ordered In0.4Ga0.6As0.4Sb0.6 [No. 44] by PET-MAD-S 1.6 (machine-learned potential) (remark: without LO-TO splitting) => highest Γ-point phonon frequency 237 1/cm
AgAlS2 [P3m1], +1.5% biaxial strain in the (0001) plane by PBEsol (remark: without LO-TO splitting) => highest Γ-point phonon frequency 431 1/cm
ordered BeZnS0.5Te1.5 [No. 25] by HISS (remark: without LO-TO splitting) => highest Γ-point phonon frequency 534 1/cm
Ge6MoWCo4 [I4/mmm] by PBEsol (remark: without LO-TO splitting) => highest Γ-point phonon frequency 237 1/cm
ZrVC [Cmmm] by PET-MAD-S 1.6 (machine-learned potential) (remark: without LO-TO splitting) => highest Γ-point phonon frequency 668 1/cm
YZr5Al4 [No. 123] by PBEsol (remark: without LO-TO splitting) => highest Γ-point phonon frequency 297 1/cm
YIn3GaN5 [No. 160] by PET-OMat-S (machine-learned potential) (remark: without LO-TO splitting) => highest Γ-point phonon frequency 614 1/cm
Sr6AlFeO2 [No. 225], -1% axial strain in the [111] direction by r2SCAN (remark: doubtful; without LO-TO splitting) => highest Γ-point phonon frequency 296 1/cm
Sc2CuSn [F-43m] by PBEsol (remark: without LO-TO splitting) => highest Γ-point phonon frequency 199 1/cm
NaLiH4O2BrI [No. 6] by r2SCAN+D3(BJ) (remark: without LO-TO splitting) => highest Γ-point phonon frequency 3564 1/cm
ordered AgGaS0.5Se1.5 [No. 5], +1.6% (001) biaxial strain by LDA (remark: without LO-TO splitting) => highest Γ-point phonon frequency 339 1/cm
Cd3BeN2O [No. 123] by PBEsol (remark: without LO-TO splitting) => highest Γ-point phonon frequency 1188 1/cm